orthorhombic LaIrZn (Pnma), neutral La vacancy, 24-atom host supercell, chemical potentials taken from the elemental phases by DFT-r2SCAN => formation energy 3.9 eV
cubic TiFeNiAl (F4̄3m), neutral Ni vacancy, supercell of 32 atoms by DFT-r2SCAN => electronic density of states near the Fermi level (within about 0.4 eV) 0.493 states/eV per atom, DOS spin polarization near E_F 23.90 %, M_tot per cell 4.107 Bohr magnetons
hexagonal PtPd₃ (P6̄m2), Au dopant on a Pt site, x_Au = 11.1% by DFT-HSE06 => electronic density of states near the Fermi level (within about 0.4 eV) 1.283 states/eV per atom
trigonal SnGeSiO₆ (P312), (112̄0)-oriented surface, t_film = 7.2 Å by DFT-HSE06 (remark: doubtful: the cells may differ in a second way, such as a distortion that only some of them made, so their differences needn't come from the stated change) => E_surf 1.5 J/m^2
CoCu7 (P21/m) by MACE-MPA-0 (machine-learned potential) => ΔH_f 0.1 eV per atom
Ta3Nb3Pt2 (R32), (10-10) surface, 8.4 Å film by DFT-PBEsol => E_surf 2.8 J/m^2
orthorhombic InAl₂NP₂ (Imm2) by SG4 => theoretical energy band gap 0.8 eV
2H-YCuO₂ (P6₃/mmc), Lu dopant on an Y site, 1/8 substitution by DFT-r2SCAN => a-axis lattice constant 3.520 Å, unit-cell parameter c 11.34 Å, mean dopant-site bond length (CN = 6) 2.244 Å, change in average atomic volume -0.689 %